First-principles data

Calculations on the intermediate on the aqueous Br2 oxidation pathway for the Al-As bond of the AlCl2(H2O)-AsH2 cluster representing AlAs (3 further explicit waters, etchant at 1 mol/L, multistep oxidation; at this point: with the bond whole and no new group other than water on the metal after the oxidant has split) with B3LYP-D4/C-PCM yield an Al-As bond distance (bond to the leaving group) of 2.847 Å.

With optB88-vdW//rev-vdW-DF2, we obtain for the reaction Ru(chd)(CO)* → Ru(chd)* + CO* on Ru(10-11) (chd: 1,3-cyclohexadiene) (remark: the same calculation in rev-vdW-DF2 missed its lab check; an adsorbate's ring lies on the surface, and has nearly left its metal; the barrier may be far too high, as the path may not begin at the reactant's lowest pose) an intrinsic activation energy of the surface step, from the adsorbed reactant of 0.47 eV.

Calculations on P trapped at a vacancy in Co (Fm-3m) (ferromagnetic, P next to 12 Co) with RPBE (remark: rough, from a coarse k-mesh) yield a defect relaxation volume of -2.7 Å^3.

Calculations on the point defect Pt_i in 4H-silicon carbide (4H stacking, 1 × 10²⁰ uncharged defects per cubic centimetre) with PBEsol (partly with r2SCAN force constants) + T-matrix and Boltzmann transport (remark: the same calculation in r2SCAN missed its lab check; from a small supercell, whose images affect the defect strongly) yield an average phonon-defect scattering rate at 2 THz of 16 ns⁻¹, an average phonon-defect scattering rate at 3 THz of 750 ns⁻¹, an average phonon-defect scattering rate at 4 THz of 160 ns⁻¹, an average phonon-defect scattering rate at 6 THz of 160 ns⁻¹, an average phonon-defect scattering rate at 8 THz of 160 ns⁻¹ and an average phonon-defect scattering rate at 12 THz of 150 ns⁻¹.

With B2GP-PLYP-D3(BJ)//ωB97X-D3(BJ), we obtain for gaseous MoCl(NCMe)2 (name: bis(acetonitrile)chloromolybdenum) (remark: not checked against measurements) an ionization energy without geometry relaxation of 7.64 eV, an adiabatic ionization energy (rearranged cation) of 6.84 eV, a vertical first electron affinity of 1.01 eV and an anion vertical detachment energy of 1.80 eV.

With DD-r2SCAN, we obtain for Ir on Ge's site in diamond-cubic Ge (Fd-3m) (in its lowest form at each charge) (remark: the spin is unsure) a transition level ε(−/0) measured from the VBM of 0.53 eV, a dε(0/-1)/dP, referenced to the VBM of 1 meV/GPa and a pressure coefficient of the (0/-1) transition level relative to the conduction band, as depth below the CBM of 48 meV/GPa.

With r2SCAN, we obtain for the recoil ejection of TiF4 from the surface of TiN(100), initially bare, with N swapped for 3 F at 2.8 nm⁻² (whole-group outward normal kick of TiF4 (shared ligands counted), surface bonds 1 Ti-N + 4 F-Ti, Ti depth 0.20 Å below the highest atom, 0.71 nm² cell at 0 K) (remark: not checked against measurements) a single-point removal energy of neutral TiF4 with no geometry optimization of 8.21 eV.

With r2SCAN, we obtain for an O atom (bonded to 2 Ga and 2 Zn; to 1 Ga and 2 Zn without the defect; 2.74 Å from the defect) at interstitial H (charge -1; as a hydroxyl; nearest metals Ga at 2.4 Å, Zn at 2.5 Å, Zn at 2.5 Å, Ga at 2.8 Å and Ga at 3.0 Å) in amorphous Ga-Zn oxide (Ga:Zn = 1:1) (remark: such values missed their lab check; a learned potential made the glass; metals trap two of the electrons) an oxygen-17 quadrupolar coupling C_Q of -3.05 MHz and an asymmetry η_Q of the quadrupole coupling tensor of 0.81.